Computed values

| Formula | Space group | Case | Theory | Remark | Result |
|---|---|---|---|---|---|
| Ruddlesden–Popper (RP) compound Ba3Zr2O7 | - | (001) film at -2% biaxial strain, space group Ccce, the ideal Ruddlesden-Popper cell's axes a ≤ b | r2SCAN+rVV10 | this method missed its lab check; r2SCAN+rVV10 missed a lab check of how strain shifts anatase's soft mode | soft-mode frequency along the a axis 128 cm^-1; soft-mode frequency (E ∥ b) 128 cm^-1; wavenumber of the soft transverse optical phonon polarised along c 152 cm^-1; fractional soft-mode contribution to ε_ion along a 0.20; fraction of the b-axis ionic permittivity due to the soft mode 0.20; soft-mode fraction of the ionic dielectric constant along c 0.38 |
| hydrogenated amorphous silicon carbon nitride (SiCN:H) with 39 at.% H (model composition Si36N22C28H54) | - | reaction Si-N + NH3 → Si-NH2 + H-N of one molecule with one Si-N bond, local geometry of one site picked for a low-energy final state: 1.79 Å bond from the attacked Si (4 N ligands) to the leaving N (bound to 3 Si, angles to the bond 112° and 127°) | r2SCAN on r2SCAN+rVV10 geometries | the same calculation in r2SCAN+rVV10 missed its lab check on reaction energies; the glass is a bond-switching model | net reaction energy E_rxn (reference: molecule in vacuum and empty glass matrix, negative values favorable) -0.98 eV |
| O at an interstitial site in low-density amorphous InGaZnO4, ρ = 5.53 g cm⁻³ | - | site relaxing to a peroxide at q = 0, d(O–Zn) = 1.96 Å and d(O–In) = 2.13 Å on the first O, d(O–In) = 2.18, 2.24, 2.33 Å on the second, E_F = E_CBM, μ_O = ½E(O2) | HSE06 (relaxed in HSE06) | a learned potential made the glass; not checked against measurements, and a related check on crystals missed; one site in one model | E_form, charge state 0 0.52 eV |
| diamond-cubic Ge Σ3 (11-1)/(-1-15)[1-10] ATGB | - | - | r²SCAN | not checked against measurements; may depend on the cell's size | separation energy per unit area with respect to the crystal's relaxed free surfaces 2.00 J/m^2 |
| Mo(CH3NCH2)(N(CH3)2)3 adsorbed on Si-terminated Mo5Si3(110) | - | - | rev-vdW-DF2 | this method missed its lab check | energy of formation from Mo(s), CH4(g), NH3(g) and H2(g) 6.77 eV |
| 5-layer stack of WSe2 in AbA BcB AbA BcB CbC stacking | - | stacking order: bottom → top, anions: uppercase | rev-vdW-DF2 with spin-orbit coupling | not checked against measurements | CBM at 0.56 of Γ→K vs. vacuum (top surface) -4.143 eV; proportion of the conduction-band-edge state localised in layer 1 from the bottom 11 %; proportion of the conduction-band-edge state localised in layer 2 from the bottom 24 %; proportion of the conduction-band-edge state localised in layer 3 from the bottom 40 %; proportion of the conduction-band-edge state localised in layer 4 from the bottom 22 %; proportion of the conduction-band-edge state localised in layer 5 from the bottom 4 % |
| gaseous AlMe2(dmp) | - | name: (3-dimethylaminopropyl)dimethylaluminium | binary-encounter-Bethe (BEB) theory on Hartree-Fock orbitals with an ωB97M-V threshold | not checked against measurements | total cross section for ionization by electron impact at 70 eV 24.2 Å²; total cross section for ionization by electron impact at 100 eV 23.4 Å²; total cross section for ionization by electron impact at 200 eV 18.4 Å²; total cross section for ionization by electron impact at 500 eV 10.7 Å²; total cross section for ionization by electron impact at 1000 eV 6.44 Å² |
| H/Si(111) at a coverage of one H on every top-layer Si atom | - | etch step (*Si)GeHCl2 + HF(g) + H2O(g) → *SiH + GeHCl2F(g) + H2O(g) (HF breaking the last Ge-Si back bond, with H2O as the proton's relay), computational cell spanning 1.15 nm² in the surface plane | HSE06-D3(BJ)//r2SCAN+rVV10 with a CCSD(T) cluster correction | not checked against measurements | co-adsorption energy of the two reactant molecules (negative if bound) -0.70 eV; E(separated products) − E(separated reactants) 0.18 eV; E(adsorbed products) − E(separated reactants) -0.33 eV; desorption energy E_des of both gas-phase products 0.51 eV |
| OH-covered SiO2 (101) surface (α-cristobalite model) with 4.9 (Si-O)3Si-OH groups per nm² | - | etch step (*O)3SiF + HF(g) → (*O)2SiF2 + *OH (HF breaking the Si-O back bond, with a neighbouring group of the surface as the proton's relay), simulation cell with a 1.63 nm² cross-section parallel to the surface | HSE06-D3(BJ)//r2SCAN+rVV10 | r2SCAN+rVV10 missed its lab check on barriers | intrinsic activation energy (relative to the adsorbed reactant) 1.96 eV; energy of the TS referenced to the separated reactants 1.34 eV; reverse reaction barrier 0.99 eV |
| gaseous Ta(NMe2)3 | - | name: tris(dimethylamido)tantalum | binary-encounter-Bethe (BEB) theory on Hartree-Fock orbitals with an ωB97M-V threshold | not checked against measurements; Hartree-Fock's electronic state may differ from DFT's | total cross section for ionization by electron impact at 50 eV 28.4 Å²; total cross section for ionization by electron impact at 70 eV 29.7 Å²; total cross section for ionization by electron impact at 100 eV 28.7 Å²; total cross section for ionization by electron impact at 200 eV 22.6 Å²; total cross section for ionization by electron impact at 500 eV 13.2 Å²; total cross section for ionization by electron impact at 1000 eV 7.97 Å² |
| cleavage of the Si–Si bond in the Si cluster model SiF3-SiH3 by HF in water | - | microsolvated by 3 extra waters, 1 mol/L etchant, associative route | r2SCAN-D4/SMD//B3LYP-D4 | this method missed its lab check; the change with temperature is unreliable; a lower path may exist | base-10 logarithm of the per-bond Eyring rate in s⁻¹ at 80 °C and an etchant concentration of 1 mol L⁻¹ -2.3 |
| gaseous WFCl | - | name: chlorofluorotungsten | ωB97M-V without VV10//ωB97X-D3(BJ) | not checked against measurements; a ground state's spin is unsure | mean static electronic polarizability ⟨α⟩ 9.14 Å3 |
| the reaction AlH3* + ScBr3* → AlH3Br* + ScBr2* on Al/Sc-terminated Al3Sc(111) | - | - | harmonic transition-state theory on RPBE//rev-vdW-DF2 | the saddle is only one stage's, and another may be higher; DFT didn't follow the whole path | log10 k_fwd (s⁻¹ per site, unit coverages) at 200 °C 2.4; log10 k_fwd (s⁻¹ per site, unit coverages) at 300 °C 4.4; log10 k_fwd (s⁻¹ per site, unit coverages) at 400 °C 5.8 |
| polar Pca2₁ Hf0.5Zr0.5O2 containing Y on 6.25% of cation sites together with compensating O-site vacancies on 1.56% of O sites | - | (001) film, in-plane biaxial strain -3%, a single quasi-random Hf15Zr15Y2O63 configuration, best (lowest) unconstrained path found for reversing P in 32 f.u. | r2SCAN+rVV10 | - | saddle-point volume per cation site 32.61 Å3; computed energy band gap (at the transition state) 4.00 eV |
| fluorine-on-oxygen substitutional defect in amorphous indium-gallium-zinc oxide (In:Ga:Zn molar ratio of 1:1:4) | - | at an O site with original bond lengths of 1.87, 1.92 and 1.93 Å (Zn–O) and 2.24 Å (In–O) | r²SCAN | a learned potential made the glass; not checked against measurements; one site in one model | reaction energy ΔE for V_O (charge 0) + ½F2 → filled site (charge +1) with E_F at the conduction band minimum (negative if favourable) -4.05 eV; reaction energy ΔE for V_O (charge +2) + ½F2 → filled site (charge +1) with E_F at the conduction band minimum (negative if favourable) -4.50 eV |
| reaction CH3C(O)O* + O* → CH2C(O)O* + OH* on the Rh(111) surface | - | - | r2SCAN+rVV10//rev-vdW-DF2 | not checked against measurements; the slab's lower magnetic state isn't used | reaction energy with each species adsorbed separately 0.52 eV |
| MoSi2 | I4/mmm | free-standing 0.63 nm diameter [001] nanowire, 18 atoms per repeat, as Mo6Si12 | PBEsol on rescaled r2SCAN geometries | - | DOS at E_F 0.883 states/(eV atom) |
| gas-phase reaction CF4 → CF3 + F | - | - | ωB97M-V//PBE0-D3(BJ) | - | 298 K enthalpy of reaction 544.7 kJ/mol |
| NH2/NH-terminated a-Si3N4 (4.3 NH2 nm⁻², 4.3 NH nm⁻²) | - | C atom (in C9H10O2Ru; bonded to H, 2 C and Ru; one of 5 alike) of reacted RuCpEt(CO)2 (inserted into a surface Si-N bond), surface coverage 0.86 nm⁻² | PBEsol ΔSCF on r2SCAN+rVV10 geometries | its lab check passed, but had no case like this; one small patch, and a learned potential made the glass; the surface is metastable, as it has a lower form; other products may be lower | binding energy E_b of the carbon 1s level with respect to the vacuum level of the surface without adsorbates (calibrated to one measured line) 288.65 eV |
| indium antimonide | F-43m | B_In at the (111) intrinsic stacking fault, q = 0, with respect to the same defect in the bulk | HSE06 on r2SCAN geometries (VASP) | not checked against measurements; the reference site may not be converged | segregation energy in a hexagonally stacked layer 0.5 Å from the fault centre towards the cation face 0.035 eV; relative defect energy ΔE at a hexagonal (h) site 3.3 Å from the fault mid-plane towards the anion-polar face 0.057 eV; E_seg (cubic stacking, 4.3 Å from the fault midplane toward the cation face) 0.001 eV |
| gaseous Ru(Me-amd)2(CO)2⁺ | - | doublet, cation of: dicarbonylbis(N,N'-dimethylacetamidinato)ruthenium | ωB97X-D3(BJ) | - | zero-point energy 7.677 eV |
| Mg and Ti co-doped wurtzite AlN (25% and 25% of cation sites, respectively) | - | no applied stress, one SQS realization with cell contents Al24Mg12Ti12N48 | HSE06 | the same calculation in r2SCAN+rVV10 missed its lab check | electromechanical coupling coefficient k_t² 14.9 % |
| conversion of RuCl4* + SiI3* to RuCl3* + SiClI3* on the Ru/Si-terminated (110) slab of RuSi in its CsCl-type phase | - | - | harmonic transition-state theory on r2SCAN+rVV10//rev-vdW-DF2 | the same calculation in rev-vdW-DF2 missed its lab check on barriers; the path may rise further; only an estimate, as no saddle converged; further bonds break past the saddle | log10 k_fwd (s⁻¹ per site, unit coverages) at 200 °C -1.6; log10 k_fwd (s⁻¹ per site, unit coverages) at 300 °C 1.1; log10 k_fwd (s⁻¹ per site, unit coverages) at 400 °C 2.9; lg(k_rev/s⁻¹) at 300 °C, site-normalised, unit coverages 12.0 |
| wurtzite zinc oxide | - | copper–vacancy complex (Cu_Zn–V_O), spin-1/2 center with charge +2, near-Cs symmetry | r2SCAN on HSE06 geometries | - | total spin population on the Cu atoms 0.62 electrons; total spin population on the O atoms 0.35 electrons; total spin population on the Zn atoms 0.03 electrons |